Calculated properties

Task: estimate the HSE06 on r²SCAN geometries result for Si_Ge at the perfect screw dislocation in germanium (Ge) (space group Fd-3m) (Burgers vector 1/2⟨110⟩, line along ⟨110⟩, core structure: glide set, reconstructed with a double period, one defect per 16.1 Å of line) (remark: the same calculation in r2SCAN missed its lab check in Si; an electronic state is unsure).
Answer: segregation energy to the dislocation with EF at VBM + 0.17 eV, sign chosen so that positive means attraction 0.02 eV and segregation energy to the dislocation with EF at VBM + 0.42 eV, sign chosen so that positive means attraction 0.02 eV

Task: estimate the r2SCAN result for Cd on B's site at the B core of the 30° Shockley partial in BAs (space group F-43m) (Burgers vector 1/6⟨112⟩, line along ⟨110⟩, glide plane (111), core structure: glide set, with its core atoms paired along the line, one defect per 13.5 Å of line) (remark: this method missed its lab check in Si; the clean dislocation would itself be charged; includes the potential of a charged line, which depends on the cell).
Answer: defect–dislocation interaction energy at defect charge q = -1, with attraction counted as positive 1.03 eV

Q: What does HSE06 on r²SCAN geometries give for Cu_i at the core of the undissociated screw dislocation in gallium arsenide (GaAs) (space group F-43m) (Burgers vector 1/2⟨110⟩, line along ⟨110⟩, core structure: glide set, reconstructed with a double period, one defect per 16.0 Å of line) (remark: the same calculation in r2SCAN missed its lab check in Si; the core shifts or is rebuilt, so it depends on the defects' spacing)?
A: The defect–dislocation interaction energy at defect charge q = +1, with attraction counted as positive is 0.84 eV.

Task: estimate the RPBE on PBEsol geometries result for substitutional Ar on the Nb site at the 1/2⟨111⟩ screw dislocation in niobium (Nb) (space group Im-3m) (b = 1/2⟨111⟩, line direction ⟨111⟩, defect spacing of 8.5 Å along the line) (remark: the same calculation in r2SCAN missed its lab check in other metals).
Answer: defect–dislocation binding energy, positive for attraction 0.60 eV

Q: What does r2SCAN give for Ni_Ga at the P core of the 90° Shockley partial dislocation in gallium phosphide (GaP) (space group F-43m) (Burgers vector 1/6⟨112⟩, line along ⟨110⟩, glide plane (111), core structure: glide set, with the double-period reconstruction, one defect per 15.4 Å of line) (remark: this method missed its lab check in Si; includes the potential of a charged line, which depends on the cell)?
A: The segregation energy to the dislocation with EF at VBM + 0.45 eV, sign chosen so that positive means attraction is 0.99 eV and the segregation energy to the dislocation with EF at VBM + 1.15 eV, sign chosen so that positive means attraction is 1.45 eV.

Task: estimate the HSE06 on r²SCAN geometries result for Se replacing N at an edge-type threading dislocation with an a-type Burgers vector in gallium nitride (GaN) (space group P63mc) (Burgers vector 1/3⟨11-20⟩, line along [0001], glide plane (1-100), core structure: 8 ring, one defect per 10.4 Å of line) (remark: the same calculation in r2SCAN missed its lab check in Si; the clean core has a lower form, which was corrected for; the core shifts or is rebuilt, so it depends on the defects' spacing).
Answer: segregation energy to the dislocation with EF at VBM + 0.65 eV, sign chosen so that positive means attraction 2.85 eV and segregation energy to the dislocation with EF at VBM + 2.84 eV, sign chosen so that positive means attraction 4.32 eV

Q: What does HSE06 on r²SCAN geometries give for Cr dopant on the Si sublattice at the C core of the 30° Shockley partial on the basal plane in silicon carbide (SiC) (space group P63mc) (4H polytype, Burgers vector 1/3⟨1-100⟩, line along ⟨11-20⟩, glide plane (0001), core structure: glide set, with its core atoms paired along the line, one defect per 12.3 Å of line) (remark: the same calculation in r2SCAN missed its lab check in Si)?
A: The segregation energy to the dislocation with EF at VBM + 0.46 eV, sign chosen so that positive means attraction is 0.49 eV and the segregation energy to the dislocation with EF at VBM + 2.39 eV, sign chosen so that positive means attraction is 1.36 eV.

Task: estimate the HSE06 on r²SCAN geometries result for Cl_i at the core of the undissociated screw dislocation in silicon (Si) (space group Fd-3m) (Burgers vector 1/2⟨110⟩, line along ⟨110⟩, core structure: glide set, reconstructed with a double period, one defect per 15.4 Å of line) (remark: the same calculation in r2SCAN missed its lab check).
Answer: segregation energy to the dislocation with EF at VBM + 0.22 eV, sign chosen so that positive means attraction 2.73 eV and segregation energy to the dislocation with EF at VBM + 0.95 eV, sign chosen so that positive means attraction 2.73 eV

Q: What does dielectric-dependent r²SCAN hybrid on r²SCAN geometries give for interstitial O at the threading mixed (a+c) dislocation in aluminum nitride (AlN) (space group P63mc) (b = 1/3⟨11-23⟩, line direction [0001], slip plane (1-100), lowest-energy core found, one defect every 10.0 Å along the line) (remark: the same calculation in r2SCAN missed its lab check in Si; may not be converged with the cell's size)?
A: The defect–dislocation interaction energy at defect charge q = 0, with attraction counted as positive is 5.34 eV.

Task: estimate the dielectric-dependent r²SCAN hybrid on r²SCAN geometries result for In_Al substitutional defect at a 30° Shockley partial with Al core in aluminum arsenide (AlAs) (space group F-43m) (Burgers vector 1/6⟨112⟩, line along ⟨110⟩, glide plane (111), core structure: glide set, with its core atoms paired along the line, one defect per 16.1 Å of line) (remark: the same calculation in r2SCAN missed its lab check in Si).
Answer: defect–dislocation interaction energy at defect charge q = 0, with attraction counted as positive 0.20 eV

Q: What does r2SCAN give for Cu_Zn at the perfect screw dislocation in zinc sulfide (ZnS) (space group F-43m) (Burgers vector 1/2⟨110⟩, line along ⟨110⟩, core structure: shuffle set, in the middle of a six-membered ring, one defect per 15.2 Å of line) (remark: this method missed its lab check in Si)?
A: The defect–dislocation interaction energy at defect charge q = -1, with attraction counted as positive is 0.27 eV and the defect–dislocation interaction energy at defect charge q = 0, with attraction counted as positive is 0.47 eV.

Task: estimate the RPBE on PBEsol geometries result for substitutional Pd on the Au site at the 1/2⟨110⟩ 60° dislocation in gold (Au) (space group Fm-3m) (1/2⟨110⟩(111) slip system, dislocation line along ⟨110⟩, one defect every 8.7 Å along the dislocation) (remark: the same calculation in r2SCAN missed its lab check in other metals; only the best place tried, as it's hardly bound or is repelled).
Answer: defect–dislocation binding energy, positive for attraction 0.02 eV

Q: What does HSE06 on r²SCAN geometries give for Na on Zn's site at the threading mixed (a+c) dislocation in ZnO (space group P63mc) (Burgers vector 1/3⟨11-23⟩, line along [0001], glide plane (1-100), lowest core structure found, one defect per 10.4 Å of line) (remark: the same calculation in r2SCAN missed its lab check in Si; may not be converged with the cell's size)?
A: The segregation energy to the dislocation with EF at VBM + 0.14 eV, sign chosen so that positive means attraction is 2.69 eV and the segregation energy to the dislocation with EF at VBM + 2.45 eV, sign chosen so that positive means attraction is 0.75 eV.

Q: What does r2SCAN give for Te_P substitutional defect at a 30° Shockley partial with P core in indium phosphide (InP) (space group F-43m) (Burgers vector 1/6⟨112⟩, line along ⟨110⟩, glide plane (111), core structure: glide set, with its core atoms paired along the line, one defect per 16.7 Å of line) (remark: this method missed its lab check in Si; includes the potential of a charged line, which depends on the cell)?
A: The defect–dislocation interaction energy at defect charge q = +1, with attraction counted as positive is 0.10 eV.

Task: estimate the r2SCAN result for Fe on Al's site at the Sb core of the 30° Shockley partial in AlSb (space group F-43m) (Burgers vector 1/6⟨112⟩, line along ⟨110⟩, glide plane (111), core structure: glide set, with its core atoms paired along the line, one defect per 17.5 Å of line) (remark: this method missed its lab check in Si).
Answer: defect–dislocation interaction energy at defect charge q = 0, with attraction counted as positive 0.23 eV

Task: estimate the RPBE on PBEsol geometries result for substitutional Ir on the Al site at the 1/2⟨110⟩ 60° dislocation in aluminum (Al) (space group Fm-3m) (1/2⟨110⟩(111) slip system, dislocation line along ⟨110⟩, one defect every 8.5 Å along the dislocation) (remark: the same calculation in r2SCAN missed its lab check).
Answer: defect–dislocation binding energy, positive for attraction 0.31 eV